At the RPBE//rev-vdW-DF2 level, the reaction Rh(hfac)(CO)2(g) + 8/7 (CH3)3CNH2(g) → Rh(s) + 45/14 C2H2(g) + 8/7 HCN(g) + 4 CO(g) + 6 HF(g) (hfac: hexafluoroacetylacetonate) (remark: this method missed its lab check, putting depositions too far uphill) shows a reaction energy from total electronic energies of 9.77 eV, a Gibbs reaction energy at 200 °C, all gases at 1 bar each of -0.26 eV, a Gibbs reaction energy at 300 °C, all gases at 1 bar each of -2.13 eV and a Gibbs reaction energy at 400 °C, all gases at 1 bar each of -4.01 eV. At the RPBE//rev-vdW-DF2 level, the reaction 1/2 [RuCl2(CO)3]2(g) + 1/2 Si2H6(g) → Ru(s) + SiCl2(g) + 3 CO(g) + 3/2 H2(g) (remark: this method missed its lab check, putting depositions too far uphill) shows a reaction energy from total electronic energies of 2.50 eV, a Gibbs reaction energy at 200 °C, all gases at 1 bar each of -0.85 eV, a Gibbs reaction energy at 300 °C, all gases at 1 bar each of -1.48 eV and a Gibbs reaction energy at 400 °C, all gases at 1 bar each of -2.10 eV. According to optB88-vdW//rev-vdW-DF2, the reaction Ir(EtCp)(cod)(g) + 81/4 O2(g) → Ir(s) + 15 CO2(g) + 21/2 H2O(g) (cod: 1,5-cyclooctadiene) (remark: this method missed its lab check, putting depositions too far uphill) has a reaction energy from total electronic energies of -83.89 eV, a Gibbs reaction energy at 200 °C, all gases at 1 bar each of -86.22 eV, a Gibbs reaction energy at 300 °C, all gases at 1 bar each of -86.80 eV and a Gibbs reaction energy at 400 °C, all gases at 1 bar each of -87.39 eV. At the optB88-vdW//rev-vdW-DF2 level, the reaction 4 MoOCl3(g) + 8 HCOOH(g) → Mo(s) + 3 MoCl4(g) + 8 CO2(g) + 4 H2(g) + 4 H2O(g) (remark: this method missed its lab check, putting depositions too far uphill) shows a reaction energy from total electronic energies of 0.35 eV, a Gibbs reaction energy at 200 °C, all gases at 1 bar each of -3.92 eV, a Gibbs reaction energy at 300 °C, all gases at 1 bar each of -4.64 eV and a Gibbs reaction energy at 400 °C, all gases at 1 bar each of -5.38 eV. At the optB88-vdW//rev-vdW-DF2 level, the reaction Ti(N(CH3)2)2Cl2(g) + 3 SiH3N(CH3)2(g) → TiSi2(s) + 5 CH3NCH2(g) + SiCl2(g) + 7 H2(g) (remark: this method missed its lab check, putting depositions too far uphill) shows a reaction energy from total electronic energies of 8.83 eV, a Gibbs reaction energy at 200 °C, all gases at 1 bar each of 2.25 eV, a Gibbs reaction energy at 300 °C, all gases at 1 bar each of 1.11 eV and a Gibbs reaction energy at 400 °C, all gases at 1 bar each of -0.05 eV. According to rev-vdW-DF2, the reaction Mo((CH3)3CN)2(N(CH3)2)2(g) + 4 SiH3Cl(g) → MoSi2(s) + 2 CH3C(CH2)CH3(g) + 2 CH3NCH2(g) + 2 SiCl2(g) + 8 H2(g) + N2(g) (remark: this method missed its lab check, putting depositions too far uphill) has a reaction energy from total electronic energies of 4.78 eV, a Gibbs reaction energy at 200 °C, all gases at 1 bar each of -2.61 eV, a Gibbs reaction energy at 300 °C, all gases at 1 bar each of -3.93 eV and a Gibbs reaction energy at 400 °C, all gases at 1 bar each of -5.26 eV. At the r2SCAN+rVV10//rev-vdW-DF2 level, the reaction TaF₅(g) + 13/4 Si₃H₈(g) → TaSi₂(s) + 5/4 SiF₄(g) + 13/2 SiH₄(g), per TaF₅ consumed (remark: this method missed its lab check, putting depositions too far uphill) shows a reaction energy from total electronic energies of -3.71 eV, a Gibbs reaction energy at 200 °C, all gases at 1 bar each of -5.04 eV, a Gibbs reaction energy at 300 °C, all gases at 1 bar each of -5.28 eV and a Gibbs reaction energy at 400 °C, all gases at 1 bar each of -5.51 eV. At the r2SCAN+rVV10//rev-vdW-DF2 level, the reaction 5 TaF5(g) + 37/4 SiHCl3(g) + 37/4 H2(g) → Ta5Si3(s) + 25/4 SiF4(g) + 111/4 HCl(g) (remark: this method missed its lab check, putting depositions too far uphill) shows a reaction energy from total electronic energies of 10.99 eV, a Gibbs reaction energy at 200 °C, all gases at 1 bar each of 4.95 eV, a Gibbs reaction energy at 300 °C, all gases at 1 bar each of 3.69 eV and a Gibbs reaction energy at 400 °C, all gases at 1 bar each of 2.44 eV. At the RPBE//rev-vdW-DF2 level, the reaction Ni(acac)2(g) + 4 SiH2I2(g) → NiSi2(s) + 2 CH3C(O)CHCCH2(g) + 2 SiI2(g) + H2(g) + 2 H2O(g) + 4 HI(g) (acac: acetylacetonate) (remark: this method missed its lab check, putting depositions too far uphill) shows a reaction energy from total electronic energies of 6.55 eV, a Gibbs reaction energy at 200 °C, all gases at 1 bar each of 1.80 eV, a Gibbs reaction energy at 300 °C, all gases at 1 bar each of 0.89 eV and a Gibbs reaction energy at 400 °C, all gases at 1 bar each of -0.02 eV. According to r2SCAN+rVV10//rev-vdW-DF2, the reaction Ni(PF3)4(g) + 1/2 [AlI3]2(g) + 3/2 H2(g) → NiAl(s) + 4 PF3(g) + 3 HI(g) (remark: this method missed its lab check, putting depositions too far uphill) has a reaction energy from total electronic energies of 4.71 eV, a Gibbs reaction energy at 200 °C, all gases at 1 bar each of 1.38 eV, a Gibbs reaction energy at 300 °C, all gases at 1 bar each of 0.77 eV and a Gibbs reaction energy at 400 °C, all gases at 1 bar each of 0.16 eV.